[DFT-r2SCAN] yttrium tantalum arsenide YTaAs in I4/mmm, +1.5% (001) biaxial strain (remark: without LO-TO splitting): highest Γ-point phonon frequency = 212 cm⁻¹
[SevenNet-l3i5 (machine-learned potential)] LaInSb2Te6 in Imm2 (remark: without LO-TO splitting): highest Γ-point phonon frequency = 136 cm⁻¹
[DFT (LDA)] Si2S3 in R-3m (remark: without LO-TO splitting): highest Γ-point phonon frequency = 495 cm⁻¹
[DFT-PBEsol] nickel copper silicide NiCu2Si in I4/mmm (remark: without LO-TO splitting): highest Γ-point phonon frequency = 287 cm⁻¹
[PET-MAD-S 1.6 (machine-learned potential)] LaHS2 in P21/m (remark: without LO-TO splitting): highest Γ-point phonon frequency = 2673 cm⁻¹
[DFT-PBEsol] Ag4ZrTe3S in Cm, constrained to the Ag4TiTe3S lattice (remark: without LO-TO splitting): highest Γ-point phonon frequency = 374 cm⁻¹
[PET-OMAD-S (machine-learned potential)] ordered Cd0.2Zn0.8S in R3m (remark: without LO-TO splitting): highest Γ-point phonon frequency = 347 cm⁻¹
[PET-OMat-S (machine-learned potential)] intermetallic LaNi3Cu2 in P6/mmm, +2.4% (0001) biaxial strain, out-of-plane dimension fixed (remark: without LO-TO splitting): highest Γ-point phonon frequency = 267 cm⁻¹